Calculated properties

| Crystal | Space group | Case | Method | Remark | Result |
|---|---|---|---|---|---|
| clean Si(001)-2×1 | - | reaction Si2H6(g) → Si2H5* + H* (dissociative adsorption; Si2H5 goes to the Sb atom and H to the Si atom) at the two atoms of one dimer (bare Si and bare Sb), 2.36 nm² cell | RPBE//r²SCAN+rVV10 | not checked against measurements | energy of adsorption before reaction, with negative values for bound states 0.14 eV; ΔE_rxn from the separated reactants to the product, at the most favourable site found -0.26 eV |
| the gas-phase ion-pair formation e⁻ + SiHFI → SiHF⁺ + I⁻ + e⁻ | - | - | B2GP-PLYP-D3(BJ)//ωB97X-D3(BJ) | not checked against measurements | reaction threshold energy from thermochemistry at 0 K 8.36 eV |
| In/Ta co-substituted Pca2₁ ZrO2 (In on 6.25% of cation sites, Ta on 6.25% of cation sites) | - | stress-free, one quasi-random Zr28In2Ta2O64 cell, single domain, axis 1 the long one and 3 along the polarization as counted from fluorite | r²SCAN | not checked against measurements | piezoelectric coefficient d33 -2.0 pm/V; piezoelectric coefficient d31 -5.7 pm/V; piezoelectric coefficient d32 -2.4 pm/V; piezoelectric coefficient d15 -4.3 pm/V; piezoelectric coefficient d24 8.5 pm/V; d33,f (clamped film, along c) -4.18 pm/V |
| the reaction SiHI2* → SiHI* + I* on Si-terminated Mo3Si(110) | - | - | RPBE//rev-vdW-DF2 | - | Ea from the adsorbed reactant 0.23 eV |
| wurtzite AlN | - | Vac_N, net spin 0 μB at charge +1 and 1 μB at charge 0 | r²SCAN | such barriers missed their lab check, and real ones can be far lower | Marcus barrier for conduction-band electron capture by the +1 charge state 0.04 eV; classical barrier for hole capture at charge state 0 (configuration-coordinate diagram) 2.35 eV; ΔEb for h⁺ capture (Marcus), initial charge state 0 1.94 eV |
| tetragonal (P42/nmc) ZrO2 with Y on 6.25% of the cation sites and compensating vacancies on 1.56% of the O sites | - | clamped to the polar phase's (001) plane at 0% biaxial strain, in its own lowest orientation, one quasi-random Zr30Y2O63 cell | r²SCAN | the same calculation in r2SCAN+rVV10 missed its lab check | energy relative to the polar orthorhombic Pca2_1 film 12.5 meV per formula unit |
| aqueous cleavage of the Si-Si bond of Si(OH)3-SiH2BH3⁻ (a cluster model of boron-doped silicon) by HF | - | 3 further explicit waters, etchant at 1 mol/L, associative path | r²SCAN-D4/SMD//B3LYP-D4 | this method missed its lab check; the change with temperature is unreliable | log10 of the Eyring rate constant per bond (s⁻¹) at 80 °C and 1 M etchant -12.4 |
| gas-phase dissociation of the weakly bound complex CHF2I⁻ into CHF2 and I⁻ | - | - | ωB97M-V//ωB97X-D3(BJ) | not checked against measurements | D(0 K) 0.42 eV |
| clean (110) surface of molybdenum | - | bis(tert-butylimido)bis(dimethylamido)molybdenum adsorbed on a full inhibitor layer of butanethiol (bound by BuSH → C4H9S* + ½ H2; 5.9 per nm²), less one molecule per cell,, 1.54 nm² cell | transition-state theory on r²SCAN+rVV10 | not checked against measurements; its electronic state is in doubt; with estimated vibrations | decadic logarithm of the molecular desorption rate constant in s⁻¹ at 150 °C 12.6 |
| reaction Pt(MeCp)(CH3)3* → Pt(CH3)3* + (MeCp)* on Pt(111) | - | - | rev-vdW-DF2 | this method puts whole depositions too far uphill | reaction energy relative to isolated adsorbed species, without coadsorbate interactions -2.26 eV |
| Si40O40N18C10H14 model of amorphous SiOCN with 11 at.% hydrogen | - | one N2 molecule, at one cell's bottleneck, in a ring of 7 Si, 2 N and 5 O atoms, centred 1.76 Å from the nearest atom of the undisturbed glass, closest contact N to O 2.38 Å, at the transition state | r²SCAN+rVV10 | the glass is a bond-switching model; for the intact gas, which may also react with the glass | guest harm. vib. freq. (highest, glass fixed) 2470 1/cm; 2nd highest harmonic frequency of the guest (host atoms fixed) 360 1/cm; harmonic wavenumber ν̃ of the 3rd highest guest mode in a rigid glass matrix 330 1/cm; 4th highest harmonic normal-mode frequency of the gas species with the glass network fixed 210 1/cm; 5th highest harmonic normal-mode frequency of the gas species with the glass network fixed 200 1/cm |
| SiMe3(OH) adsorbed on bare α-Al2O3(0001) | - | coverage 0.73 per nm², intact | r²SCAN+rVV10 | at best metastable, as a reacted form is lower in r2SCAN+rVV10 | net Bader charge of the adsorbate 0.01 e; ΔE_vac on adsorption -0.74 eV |
| a single Co adatom on Cu(100) with Mn in a quarter of its top layer | - | - | r²SCAN+rVV10 | not checked against measurements; the added element's arrangement is assumed | minimum activation energy for surface diffusion by hopping 0.701 eV; surface exchange barrier 0.985 eV |
| amorphous InGaZnO_x (In/Ga/Zn molar ratio 2/1/1) | - | In atom (bonded to 5 O; 2.76 Å from the defect) at interstitial H (charge -1; as a hydroxyl; nearest metals Ga at 2.4 Å, In at 2.7 Å, In at 2.7 Å, In at 2.8 Å and In at 2.8 Å) | HSE06 on r²SCAN geometries | such values missed their lab check, which had only other elements; a learned potential made the glass; metals trap two of the electrons, and in HSE06 such forms are almost never as stable as charge +1; the sign means little, as η is near 1 | ¹¹⁵In quadrupole coupling C_Q (eQV_zz/h) 103 MHz |
| MgO | Fm-3m, #225 | N_O-Vac_Mg associate, in its lowest form at each charge | DD-r²SCAN | not checked against measurements | relaxation volume in charge state +1 with the Fermi level at the valence band maximum 7.4 Å³; V_rel (q = +1, EF = CBM) 17.7 Å³ |
| F-loss channel forming FeOF⁻ in DEA to gaseous FeOF2 | - | - | CCSD(T)//ωB97X-D3(BJ) | not checked against measurements; some of this molecule's thresholds have a large triples correction | reaction threshold energy from thermochemistry at 0 K 1.35 eV |